Simulation summary

Compound & Symmetry & Case & Method & Remark & Energy of formation [eV] \\
\hline
ordered CsSrAs₀.₅Sb₀.₅ & P4mm, no. 99 & neutral Sr self-interstitial (Srᵢ), 24-atom host supercell, chemical potentials taken from the elemental phases & r2SCAN & - & 1.7 \\
Ti₅Pd & P4/mmm, no. 123 & neutral Ti on the Pd site (TiPd), supercell size: 24 atoms, chemical potential limit: Ti-rich & r2SCAN+SOC & doubtful: it includes the strain energy of another functional's geometry & 1.1 \\
FrY₂F₇ & Cmmm, no. 65 & neutral Y self-interstitial (Yᵢ), 30-atom host supercell, chemical potentials taken from the elemental phases & MS-PBEl & doubtful: it includes the strain energy of another functional's geometry & 4.9 \\
Tl₂Se₂O₅ & P1, no. 1 & neutral missing O atom (VO) (site 2 of 5), 27-atom host supercell, chemical potentials taken from the elemental phases & HSE06 & - & 1.9 \\
RaAg₂SnS₄ & I222, no. 23 & neutral Sn on the S site (SnS), 32-atom host supercell, chemical potentials taken from the elemental phases & PBEsol & - & 2.7 \\
HfMo2 & Fd-3m & neutral Mo vacancy, 24-atom cell, Hf-rich & HSE06 & doubtful: it includes the strain energy of another functional's geometry & 3.8 \\
HfTi₄NbN₆ & Pm, no. 6 & neutral interstitial B (Bᵢ), 24-atom host supercell, chemical potentials taken from the elemental phases & r2SCAN+SOC & doubtful: it includes the strain energy of another functional's geometry & 6.0 \\
BaAgGa₃ & I4mm, no. 107 & neutral missing Ba atom (VBa), 25-atom host supercell, chemical potentials taken from the elemental phases & PET-OMat-S (machine-learned potential) & - & 2.8 \\
TlIn₄I₅ & R3̄m, no. 166 & neutral missing I atom (VI) (site 3 of 3), 30-atom host supercell, chemical potentials taken from the elemental phases & PBEsol & - & 2.6 \\
VCr₃ & P4/mmm, no. 123 & neutral missing Cr atom (Va_Cr) (next to 8 Cr), supercell size: 32 atoms, chemical potential limit: Cr-rich & r2SCAN & - & 3.9 \\
In7P2Sb5 & P1 & neutral P vacancy (site 1 of 2), 28-atom cell, from the pure elements & HSE06 & doubtful: it includes the strain energy of another functional's geometry & 2.7 \\
HfNbPtS₆ & P3m1, no. 156 & neutral Pt self-interstitial (Ptᵢ), 36-atom host supercell, chemical potentials taken from the elemental phases & r2SCAN+D3(BJ) & - & 0.7 \\
Ti₅Ru₂C₃ & R3̄m, no. 166 & neutral missing C atom (VC) (site 1 of 2), 40-atom host supercell, chemical potentials taken from the elemental phases & SevenNet-0 (machine-learned potential) & - & 1.8 \\
Sc₄IrNiCu₂ & R3̄m, no. 166 & neutral missing Cu atom (VCu), 32-atom host supercell, chemical potentials taken from the elemental phases & r2SCAN+SOC & doubtful: it includes the strain energy of another functional's geometry & 0.8 \\
CaMg5Se6 & C2/m & neutral Se interstitial, 36-atom cell, from the pure elements & MACE-MPA-0 (machine-learned potential) & - & 1.8 \\
Ti₃VN₄ & Cmmm, no. 65 & neutral missing vanadium atom (Va_V), 32-atom host supercell, chemical potentials taken from the elemental phases & mBEEF & doubtful: it includes the strain energy of another functional's geometry & 1.3 \\
CdIn₂S₂Se₂ & C2, no. 5 & neutral missing In atom (VIn) (site 1 of 2), 35-atom host supercell, chemical potentials taken from the elemental phases & PBEsol & - & 4.6 \\
La2IrIn8 & P4/mmm & neutral In-on-La antisite, 33-atom cell, from the pure elements & PBEsol & - & 3.0 \\
Y6Si2PTe3 & C2/m & neutral Te vacancy (site 2 of 2), 36-atom cell, from the pure elements & PBEsol & - & 3.8 \\
PtPd₃ & I4/mmm, no. 139 & neutral interstitial H (Hᵢ), supercell size: 32 atoms, chemical potential limit: Pd-rich & r2SCAN & - & 0.1 \\
La₅Pb₃Se & P6₃/mcm, no. 193 & neutral Se self-interstitial (Seᵢ), 36-atom host supercell, chemical potentials taken from the elemental phases & r2SCAN+SOC & doubtful: it includes the strain energy of another functional's geometry & -1.6 \\
Zr₂N₂Te & P3̄m1, no. 164 & neutral missing Te atom (VTe), 30-atom host supercell, chemical potentials taken from the elemental phases & SCAN & doubtful: it includes the strain energy of another functional's geometry & 2.2 \\
Hf2TiMo3N6 & P1 & neutral Mo vacancy (site 3 of 3), 36-atom cell, from the pure elements & PBEsol & - & 1.5 \\
ScAg₂Zn & P4mm, no. 99 & neutral Sc on the Zn site (ScZn), 32-atom host supercell, chemical potentials taken from the elemental phases & PBEsol & - & 0.4 \\
BaCaZnSe₃ & Cmcm, no. 63 & neutral missing Se atom (VSe) (6-fold site), 36-atom host supercell, chemical potentials taken from the elemental phases & SevenNet-l3i5+D3(BJ) (machine-learned potential) & - & 3.5 \\
Sc₅Ir₃ & P6₃/mcm, no. 193 & neutral Sc on the Ir site (ScIr), supercell size: 32 atoms, chemical potential limit: Sc-rich & PBEsol & - & 0.9 \\
CaFeTeO₆ & P312, no. 149 & neutral O self-interstitial (Oᵢ), 27-atom host supercell, chemical potentials taken from the elemental phases & r2SCAN & - & 3.1 \\
ordered AlP₀.₁₂₅As₀.₆₂₅Sb₀.₂₅ & Pm, no. 6 & neutral As on the Al site (AsAl) (site 2 of 8), 48-atom host supercell, chemical potentials taken from the elemental phases & LAK & doubtful: it includes the strain energy of another functional's geometry & 2.7 \\
Zr₆IrTe₂ & P31m, no. 157 & neutral missing Zr atom (VZr) (14-fold site), 27-atom host supercell, chemical potentials taken from the elemental phases & PBEsol & - & 2.6 \\
ScBi₃O₆ & P2₁/c, no. 14 & neutral missing O atom (VO) (site 1 of 3), 40-atom host supercell, chemical potentials taken from the elemental phases & r2SCAN+rVV10 & - & 3.9 \\
ordered Sn₀.₃₇₅Ge₀.₆₂₅Se₀.₆₂₅Te₀.₃₇₅ & Pm, no. 6 & neutral missing Ge atom (VGe) (site 2 of 5), 32-atom host supercell, chemical potentials taken from the elemental phases & PET-MAD-S 1.6 (machine-learned potential) & doubtful: it includes the strain energy of another functional's geometry & 0.8 \\
V₂Te₃ & R3̄c, no. 167 & neutral Te on the vanadium site (Te_V), supercell size: 30 atoms, chemical potential limit: Te-rich & r2SCAN & doubtful & 1.5 \\